First-principles data

Crystal  System  Theory  Remark  Result
V at the Cu/TiN coincidence phase boundary with (111) planes facing each other and N-terminated TiN  Γ = 1/0.66 atoms/nm², 4:3 interface supercell, twisted by 30°, TiN lattice strained -2.4% and -2.4%  RPBE  not checked against measurements; an idealized interface, with no sites tried inside the TiN; the two sides sheared, so it depends on the coverage  ΔE_seg for the most stable segregation site, bulk Cu substitutional reference (negative = attractive) -2.31 eV
chd adsorbed on Mo(110) precovered with 1.7 PhEt per nm²  1.75 nm² cell, PhEt: ethylbenzene, chd: 1,3-cyclohexadiene  RPBE//rev-vdW-DF2  the same calculation in rev-vdW-DF2 missed its lab check on clean surfaces; the search may have missed a lower arrangement of the layer; the clean surface's cell may differ in width  ΔΔE_ads vs. clean surface (positive = weaker binding) 0.76 eV
diamond cubic Si  Au_{Si}-Si_{i} associate, energetically preferred configuration in each charge state  HSE06 hybrid DFT  it may have changed its form  E_f(ε) − E_f(0) for charge state q = -1 with EF at the VBM, biaxial strain ε = +2% in the (001) plane, most favorable orientation -507 meV; change in defect formation energy at +1% strain under uniaxial stress along [110] for charge state -1, most favorable orientation, Fermi level at the VBM -172 meV
gaseous GeMeBr2  name: dibromo(methyl)germanium  G0W0@ωB97X-D3(BJ)//ωB97X-D3(BJ)  not checked against measurements  negative of the energy of occupied level 7 relative to vacuum, counted from the highest, degenerate levels grouped 12.6 eV; negative of the energy of occupied level 8 relative to vacuum, counted from the highest, degenerate levels grouped 12.6 eV; negative of the energy of occupied level 9 relative to vacuum, counted from the highest, degenerate levels grouped 15.2 eV; negative of the energy of occupied level 10 relative to vacuum, counted from the highest, degenerate levels grouped 16.5 eV; negative of the energy of occupied level 11 relative to vacuum, counted from the highest, degenerate levels grouped 17.1 eV; negative of the energy of occupied level 12 relative to vacuum, counted from the highest, degenerate levels grouped 23.2 eV
H interstitial near the amorphous Y2O3/amorphous SiO2 interface  1.3 Å inside a-SiO2 from interface 1, coordinated by 1 O (q = +1) or 1 Si (q = -1)  HSE06 hybrid DFT  one site in one model; one charge is only metastable; this method missed its lab check; includes rebonding  1D configuration coordinate offset ΔQ, charge states +1/0 4.7 amu^½ Å
the gas-phase dissociation Sb(tBu)Cl2⁺ → Sb(tBu)Cl⁺ + Cl  -  ωB97M-V//ωB97X-D3(BJ)  not checked against measurements  E_diss at 0 K 2.67 eV
2H-AlN  Si_{Al}-Y_{Al} associate, charge -1, atom: Si with 4 N at 1.80 to 2.26 Å and 1 Al at 2.57 Å, part of the defect  HSE06 ΔSCF on r2SCAN geometries  such values missed their lab check; the frozen core may make Si's shifts 10 to 20% too large  Si 2p core-level binding energy shift relative to substitutional Si on the Al site in charge state +1 -2.65 eV
pristine α-Al2O3(1-102)  ordered monolayer of the sulfonic acid C6H6O3S (R-SO3H → RSO3* + H*, R = phenyl, H* on a surface anion)  optB88-vdW on rev-vdW-DF2 geometries  not checked against measurements; a small difference, which magnifies errors  reaction energy per additional molecule as coverage goes from 2.74 to 4.11 nm⁻² (negative if favourable) -4.0 eV